Simulation summary

ZnBi₂Te [R3m], using the ZnSb₂Te cell parameters
functional: rev-vdW-DF2
isotropic shear modulus μ (Hill approximation): 12.79 GPa
E_Hill: 35.17 GPa
single-crystal elastic constant C11: 68.38 GPa
single-crystal elastic constant C12: 39.29 GPa
single-crystal elastic constant C13: 33.75 GPa
single-crystal elastic constant C33: 72.55 GPa

Ba₂AlO₄ [I4/mmm]
functional: SevenNet-l3i5 (machine-learned potential)
isotropic shear modulus μ (Hill approximation): 38.71 GPa
E_Hill: 100.5 GPa
single-crystal elastic constant C11: 132.6 GPa
single-crystal elastic constant C12: 67.35 GPa
single-crystal elastic constant C13: 54.55 GPa
single-crystal elastic constant C33: 132.0 GPa

ordered BaS₀.₂Se₀.₈ [Immm]
functional: SevenNet-0 (machine-learned potential)
isotropic shear modulus μ (Hill approximation): 20.40 GPa
E_Hill: 52.14 GPa
ν_VRH: 0.278
polycrystalline longitudinal elastic wave velocity vl: 3.743 km/s
isotropic aggregate VS: 2.076 km/s
Debye temperature ΘD from the average sound velocity: 207.9 K

ordered GaAs₀.₇₅Sb₀.₂₅ [P4̄m2]
functional: PBEsol
isotropic shear modulus μ (Hill approximation): 36.87 GPa
E_Hill: 92.76 GPa
single-crystal elastic constant C11: 119.0 GPa
single-crystal elastic constant C12: 27.43 GPa
single-crystal elastic constant C13: 46.33 GPa
single-crystal elastic constant C33: 97.01 GPa